Computed values

Ir(EtCp)(cod) adsorbed on Ir(111) precovered with 3.7 NH per nm², 1.61 nm² cell, cod: 1,5-cyclooctadiene
functional: r2SCAN+rVV10//rev-vdW-DF2
remark: the same calculation in rev-vdW-DF2 missed its lab check on clean surfaces; the search may have missed a lower arrangement of the layer
binding energy to the surface (negative if bound): -1.40 eV

benzene adsorbed on α-cristobalite SiO2(101) with 4.9 single silanols per nm², coverage 0.61 × 10¹⁴ cm⁻², molecular state
functional: HSE06-D3//r2SCAN+rVV10
remark: the same calculation in r2SCAN+rVV10 missed its lab check
ΔE_ads (negative means binding): -0.60 eV

adsorption system of HF on hydroxylated Al2O3(0001) (α phase), 15.3 bridging OH nm^-2, coverage 0.73 × 10¹⁴ cm⁻², molecular state
functional: RPA+rSE@PBEsol//r2SCAN+rVV10
remark: not checked against measurements
ΔE_ads (negative means binding): -0.86 eV

atomic Br coadsorbed with 14.3 preadsorbed Si atoms per nm² on Mo(110), surface cell area 1.12 nm²
functional: optB88-vdW//rev-vdW-DF2
remark: the same calculation in rev-vdW-DF2 missed its lab check on clean surfaces
binding energy to the surface (negative if bound): -2.80 eV
coverage-induced change in adsorption energy from the clean surface (positive if weaker): 1.22 eV

(CH3)3SiCl adsorbed on bare Ru(0001), coverage 0.99 × 10¹⁴ cm⁻², molecular state
functional: rev-vdW-DF2
remark: the same calculation in r2SCAN+rVV10 missed its lab check; at best metastable, as a reacted form is lower in r2SCAN+rVV10
ΔE_ads (negative means binding): -0.70 eV

Co(CO)3(NO) adsorbed on Si(100)-(2×1), with one H on each dimer atom, coverage 0.85 per nm², intact
functional: HSE06-D3//r2SCAN+rVV10
remark: not checked against measurements; at best metastable, as a reacted form is lower in r2SCAN+rVV10
ΔE_ads (negative means binding): -0.40 eV

adsorbed CH4 on a fluorinated monoclinic HfO2 (-111) surface carrying 18.3 F atoms per nm², coverage 0.76 × 10¹⁴ cm⁻², molecular state
functional: RPBE-D3//r2SCAN+rVV10
remark: not checked against measurements; the surface is metastable, as it has a lower form
ΔE_ads (negative means binding): -0.17 eV